{"compound": "GaAl3N3P", "space_group": "Amm2", "method": "DFT-HSE06", "calculated band gap [eV]": 0.32}
{"compound": "GaLi2BS4", "space_group": "I-4", "method": "DFT-HSE06", "calculated band gap [eV]": 4.04}
{"compound": "lanthanum iron germanide LaFeGe3", "space_group": "I4mm", "system": "(001) in-plane biaxial strain of -0.75%", "method": "DFT-PBEsol", "calculated band gap [eV]": 0.00}
{"compound": "Hf2CSe", "space_group": "R-3m", "method": "r²SCAN-L", "calculated band gap [eV]": 0.00}
{"compound": "ordered Mg0.5Zn0.5S0.75Te0.25", "space_group": "Amm2", "system": "uniaxial strain ε = -2.4% along [010]", "method": "r²SCAN+D3(BJ)", "calculated band gap [eV]": 1.62}
{"compound": "cesium sodium selenide CsNaSe", "space_group": "P-6m2", "method": "DFT-r2SCAN", "calculated band gap [eV]": 2.16}
{"compound": "LaTeI", "space_group": "P4/nmm", "method": "QSGW", "calculated band gap [eV]": 1.61}
{"compound": "intermetallic Gd2CoIr5Pt4", "space_group": "Immm", "method": "HISS", "remark": "doubtful: the cell isn't fully relaxed", "calculated band gap [eV]": 0.00}
{"compound": "silver copper thallium sulfide AgCuTl2S4", "space_group": "I-4", "method": "DFT-PBEsol", "calculated band gap [eV]": 0.00}
{"compound": "MoW2GeC4", "space_group": "P3m1", "system": "(11-20) in-plane biaxial strain of +1%", "method": "HSE03", "calculated band gap [eV]": 0.00}
{"compound": "In6P3Sb2As", "space_group": "C2/m", "method": "DFT-HSE06", "calculated band gap [eV]": 0.00}
{"compound": "Cu3SeF2", "space_group": "Immm", "method": "DFT (LDA)", "calculated band gap [eV]": 0.00}
{"compound": "BC8 Si", "system": "(111) in-plane biaxial strain of +1%", "method": "DFT-PBEsol", "calculated band gap [eV]": 0.00, "expt.": "unstrained Si (BC8, Ia-3): band gap 0.03 eV (direct)"}
{"compound": "iron arsenide Fe5As", "space_group": "Cmmm", "method": "DFT (LDA)", "calculated band gap [eV]": 0.00}
{"compound": "strontium magnesium titanium nitride SrMgTi2N4", "space_group": "P4mm", "method": "TASK", "calculated band gap [eV]": 1.50}
{"compound": "Sr4AsSe2I", "space_group": "P2/m", "method": "B3LYP", "calculated band gap [eV]": 1.85}
{"compound": "ordered Sr0.8Ca0.2Te", "space_group": "I4/mmm", "method": "RS-DDH", "calculated band gap [eV]": 2.74}
{"compound": "Ga3P2As", "space_group": "P3m1", "system": "+1.5% biaxial strain in the (0001) plane", "method": "DFT-HSE06", "calculated band gap [eV]": 1.85}
{"compound": "CsK3Cl4", "space_group": "Cmmm", "system": "+1.5% biaxial strain in the (010) plane", "method": "DFT-HSE06", "calculated band gap [eV]": 6.12}
{"compound": "ordered In0.4Al0.6As0.6P0.4", "space_group": "Imm2", "method": "DD-r²SCANH+SOC", "calculated band gap [eV]": 2.05}
{"compound": "Zn2Hg3STe4", "space_group": "Cm", "method": "DFT-HSE06", "calculated band gap [eV]": 0.51}
{"compound": "lanthanum scandium nitride LaSc3N4", "space_group": "P-6m2", "system": "fixed YSc3N4 cell", "method": "DFT-HSE06", "calculated band gap [eV]": 0.00}
{"compound": "SrCaAl4O8", "space_group": "F-43m", "method": "r²SCAN0", "calculated band gap [eV]": 6.49}
{"compound": "SbAsTe3", "space_group": "C2/m", "method": "HSE06+D3(BJ)", "calculated band gap [eV]": 0.50}